DFT results

We ran HSE12s on the neutral fluorine vacancy in a sheet of YFBr2 (36-atom supercell) and found that its E_vac − E_VBM is 4.65 eV.

We ran vdW-DF2 on the (11-20) surface of SrCrF6 [R-3m] (3.6 Å film) and found that its E_vac − E_VBM is 7.28 eV.

When a (001) film of Sr2NF (about 13 Å thick, with Br for the outermost F) is calculated with r2SCAN meta-GGA, the E_vac − E_VBM is 3.91 eV.

We ran WC on the (1 0 0) surface plane of monoclinic K2HOBr [P2_1/m, monoclinic] (thickness t = 12.6 Å) and found that its E_vac − E_VBM is 4.48 eV.

We ran HISS+SOC on the (0 1 0) surface plane of monoclinic ordered Ga0.6Al0.4As0.6Sb0.4 [Cm, monoclinic] (thickness t = 4.1 Å) and found that its E_vac − E_VBM is 5.79 eV.

When the (1 1 0) surface plane of tetragonal ordered PbSnS0.5Se1.5 [P4mm, tetragonal] (thickness t = 6.0 Å) is calculated with GGA-PBEsol, the E_vac − E_VBM is 4.15 eV.

We ran MVS on the (0 1 0) surface plane of monoclinic In3P2As [Cc, monoclinic] (thickness t = 6.3 Å) and found that its E_vac − E_VBM is 5.64 eV.

When the (100) surface of Rb2CaCl2I2 [I4/mmm] (10.6 Å film) is calculated with r2SCAN meta-GGA, the E_vac − E_VBM is 5.79 eV.

When the (11-20) surface plane of hexagonal CuBa2LiP2 [P-6m2, hexagonal] (thickness t = 4.3 Å) is calculated with HLE16, the E_vac − E_VBM is 2.74 eV.

When a slab cut parallel to the (100) plane of AgLaAsF (approximately 8 Å thick, indexed in the unit cell of the ordered structure) is calculated with HSE06 hybrid DFT, the E_vac − E_VBM is 3.85 eV.

We ran r²SCAN+D3(BJ)-ATM on the (1 1 0) surface plane of tetragonal CuBO2 [I-42d, tetragonal] (thickness t = 15.2 Å) and found that its E_vac − E_VBM is 4.74 eV.

When the (010) surface of RbAgH2Br4 [I222] (12.1 Å film) is calculated with r²SCAN+D3(BJ)-ATM, the E_vac − E_VBM is 6.01 eV.